Calculations on a C atom (in a molecule with no bond to the surface; bonded to 3 H and C) of intact adsorbed EtCOOH on α-cristobalite SiO2 (101) with a trimethylsiloxy grafting density of 2.4 nm⁻² and a surface OH density of 2.4 nm⁻² (coverage 0.61 per nm²) with r2SCAN+rVV10 (remark: one of several forms of this termination; at best metastable, as a reacted form is lower) yield a bond length C-H of 1.09 Å, a bond length C-C of 1.52 Å and a height above the adsorbate-free surface's top heavy atom of 0.8 Å. Calculations on a C atom (bonded to H, 2 C and Hf; one of 5 alike) of intact adsorbed HfCp(NMe2)3 on amorphous HfO2 bearing 6.7 fluorine atoms per square nanometer (coverage 0.84 per nm²) with r2SCAN+rVV10 (remark: one small patch, and a learned potential made the glass; the surface is metastable, as it has a lower form) yield a bond length C-H of 1.08 Å, a bond length C-C of 1.41 Å, a bond length C-Hf of 2.58 Å and a height above the adsorbate-free surface's top heavy atom of 1.7 Å. With r2SCAN+rVV10, we obtain for a C atom (in C2H4O2; bonded to 3 H and C) of reacted acetic acid (inserted into a surface Si-Si bond) on bare silicon (111) in the adatom and rest-atom (2×2) reconstruction (coverage 0.65 per nm²) (remark: the real surface's full reconstruction is left out; other products may be lower) a bond length C-H of 1.09 Å, a bond length C-C of 1.51 Å and a height above the adsorbate-free surface's top heavy atom of 1.6 Å. Calculations on a C atom (in C12H33HfN4; bonded to 3 H and C; one of 4 alike) of reacted Hf(NEtMe)4 (turned into C12H33HfN4 (with H from the slab, on Ga and O)) on InGaZnO4 (amorphous, 6.9 surface OH per nm²) (coverage 0.43 per nm²) with r2SCAN+rVV10 (remark: one small patch, and a learned potential made the glass; the surface is metastable, as it has a lower form; other products may be lower) yield a bond length C-H of 1.09 Å, a bond length C-C of 1.53 Å and a height above the adsorbate-free surface's top heavy atom of 5.1 Å. With r2SCAN+rVV10, we obtain for a C atom (in CH3Zn; bonded to 3 H and Zn) of reacted ZnMe2 (split into CH3Zn (on Co) and CH3 (on Co)) on bare Co(0001) (coverage 1.19 per nm²) (remark: other products may be lower) a bond length C-H of 1.09 Å, a bond length C-Zn of 1.94 Å and a height above the adsorbate-free surface's top heavy atom of 4.0 Å. Calculations on a C atom (in C6H16NSi; bonded to H, N and 2 C; one of 2 alike) of the adsorbed product of the step SiH3* → SiH2* + H* (earlier: SiH3(NiPr2) dissociates at its bond to NiPr2) on bare α-Al2O3(0001) (coverage 0.73 per nm²) with r2SCAN+rVV10 (remark: the product may have lower forms) yield a bond length C-H of 1.09 Å, a bond length C-N of 1.51 Å, a shortest bond length C-C of 1.52 Å, a longest bond length C-C of 1.53 Å and a height above the adsorbate-free surface's top heavy atom of 3.1 Å. Calculations on a C atom (in CHO2; bonded to H and 2 O) of reacted HCOOH (split into CHO2 (on Zn) and H (on O)) on hydroxylated wurtzite ZnO(10-10), with 3.0 terminal OH, 3.0 bridging OH and 3.0 H2O per nm² (coverage 0.75 per nm²) with r2SCAN+rVV10 (remark: other products may be lower) yield a bond length C-H of 1.11 Å, a shortest bond length C-O of 1.25 Å, a longest bond length C-O of 1.26 Å and a height above the adsorbate-free surface's top heavy atom of 1.0 Å. Calculations on a C atom (in C2H5S; bonded to 2 H, C and S) of reacted EtSH (split into C2H5S (on Zr) and H (on O)) on bare (001) surface of monoclinic ZrO2 (coverage 0.93 per nm²) with r2SCAN+rVV10 (remark: the surface is metastable, as it has a lower form; other products may be lower) yield a bond length C-H of 1.09 Å, a bond length C-C of 1.52 Å, a bond length C-S of 1.83 Å and a height above the adsorbate-free surface's top heavy atom of 1.9 Å. With r2SCAN+rVV10, we obtain for a C atom (in C5H5Mg; bonded to H, 2 C and Mg; one of 5 alike) of reacted MgCp2 (split into C5H5Mg (on Pd) and C5H5 (on Pd)) on adsorbate-free Pd (111) facet (coverage 0.95 per nm²) (remark: other products may be lower) a bond length C-H of 1.08 Å, a bond length C-C of 1.42 Å, a bond length C-Mg of 2.34 Å and a height above the adsorbate-free surface's top heavy atom of 4.1 Å. Calculations on a C atom (in C4H9O; bonded to 3 H and C; one of 3 alike) of the adsorbed product of the step OH* + tBuOH → OtBu* + H2O on hydroxylated anatase TiO2(001), with 4.7 terminal OH per nm² (coverage 0.78 per nm²) with r2SCAN+rVV10 (remark: the real surface's full reconstruction is left out; the product may have lower forms) yield a bond length C-H of 1.09 Å, a bond length C-C of 1.52 Å and a height above the adsorbate-free surface's top heavy atom of 2.1 Å. With r2SCAN+rVV10, we obtain for a C atom (in C8H26N4Sn; bonded to 3 H and N; one of 8 alike) of reacted Sn(NMe2)4 (turned into C8H26N4Sn (with H2 from the slab, on Ge)) on OH/H-terminated Si0.5Ge0.5(100) (OH on Si and H on Ge of each dimer, alternating sides along the row) (coverage 0.82 per nm²) (remark: one random arrangement of the alloy; other products may be lower) a bond length C-H of 1.09 Å, a bond length C-N of 1.46 Å and a height above the adsorbate-free surface's top heavy atom of 1.5 Å. Calculations on a C atom (bonded to H and 2 C; C-C 1.37 to 1.46 Å) of intact adsorbed Pt(MeCp)Me3 on TaN(100) (cubic, clean, distorted) (coverage 0.65 per nm²) with r2SCAN+rVV10 (remark: the thin slab distorts; the surface is metastable, as it has a lower form; partly dissociated, with a bond stretched by over 18%) yield a bond length C-H of 1.08 Å and a height above the adsorbate-free surface's top heavy atom of 2.1 Å. With r2SCAN+rVV10, we obtain for a C atom (bonded to H and 2 C) of intact adsorbed hexafluoroacetylacetone (enol) on (111) surface of TiN with a full NH overlayer where the next nitrogen layer would lie (coverage 1.08 per nm²) (remark: an idealized termination; a bond of the surface opens) a bond length C-H of 1.08 Å, a shortest bond length C-C of 1.35 Å, a longest bond length C-C of 1.45 Å and a height above the adsorbate-free surface's top heavy atom of 3.2 Å. Calculations on a C atom (bonded to H, 2 C and Ru; one of 7 alike) of intact adsorbed RuCp2 on bare β-Si3N4(0001) (coverage 0.67 per nm²) with r2SCAN+rVV10 (remark: the surface is metastable, as it has a lower form; partly dissociated, with a bond stretched by over 18%) yield a bond length C-H of 1.08 Å, a bond length C-C of 1.43 Å, a bond length C-Ru of 2.14 Å and a height above the adsorbate-free surface's top heavy atom of 2.5 Å. Calculations on a C atom (bonded to H, 2 C and Ru; one of 5 alike) of intact adsorbed RuCp2 on bare Ru(0001) (coverage 0.99 per nm²) with r2SCAN+rVV10 (remark: partly dissociated, with a bond stretched by over 18%) yield a bond length C-H of 1.08 Å, a shortest bond length C-C of 1.42 Å, a longest bond length C-C of 1.44 Å, a bond length C-Ru of 2.23 Å and a height above the adsorbate-free surface's top heavy atom of 4.2 Å. Calculations on a C atom (in C4H10Al; bonded to 2 H, C and Al) of reacted AlEt3 (split into C4H10Al (on Al and N) and C2H5 (on Al)) on pristine AlN(10-10) (coverage 1.08 per nm²) with r2SCAN+rVV10 (remark: other products may be lower) yield a bond length C-H of 1.09 Å, a bond length C-C of 1.54 Å, a bond length C-Al of 1.98 Å and a height above the adsorbate-free surface's top heavy atom of 2.9 Å. With r2SCAN+rVV10, we obtain for a C atom (bonded to 3 H and C) of intact adsorbed EtOH on adsorbate-free Ta (110) facet (coverage 0.81 per nm²) (remark: at best metastable, as a reacted form is lower) a bond length C-H of 1.09 Å, a bond length C-C of 1.50 Å and a height above the adsorbate-free surface's top heavy atom of 4.0 Å. With r2SCAN+rVV10, we obtain for a C atom (in C8H24N4Ta; bonded to 3 H and N; one of 8 alike) of the adsorbed product of the step O-H* + Ta(NMe2)5 → O-Ta(NMe2)4* + HNMe2 on hydroxylated hexagonal La2O3(0001), with 10.0 OH per nm² (coverage 0.83 per nm²) (remark: one of several forms of this termination; the surface is metastable, as it has a lower form; the product may have lower forms) a bond length C-H of 1.10 Å, a bond length C-N of 1.45 Å and a height above the adsorbate-free surface's top heavy atom of 4.1 Å. With r2SCAN+rVV10, we obtain for a C atom (bonded to H, 2 C and Hf) of intact adsorbed HfCp(NMe2)3 on clean Si-Co-Si trilayer-terminated CoSi2(111) (coverage 0.91 per nm²) (remark: partly dissociated, with a bond stretched by over 18%) a bond length C-H of 1.09 Å, a bond length C-C of 1.46 Å, a bond length C-Hf of 2.42 Å and a height above the adsorbate-free surface's top heavy atom of 4.2 Å. Calculations on a C atom (bonded to H and 2 C) of intact adsorbed HfCp(NMe2)3 on bare Ir(111) (coverage 0.98 per nm²) with r2SCAN+rVV10 (remark: partly dissociated, with a bond stretched by over 18%) yield a bond length C-H of 1.08 Å, a shortest bond length C-C of 1.36 Å, a longest bond length C-C of 1.46 Å and a height above the adsorbate-free surface's top heavy atom of 2.9 Å. With r2SCAN+rVV10, we obtain for a C atom (in C2H5; bonded to 2 H and C, and to Ge of the surface) of reacted ZnEt2 (split into C2H6OZn (with OH from the slab, on O) and C2H5 (on Ge)) on OH/H-terminated Ge(100)-(2×1) (one of each per dimer, all OH on the same side of the dimer row) (coverage 0.78 per nm²) (remark: other products may be lower) a bond length C-H of 1.09 Å, a bond length C-C of 1.52 Å, a bond length C-Ge (to the surface) of 1.98 Å and a height above the adsorbate-free surface's top heavy atom of 0.4 Å.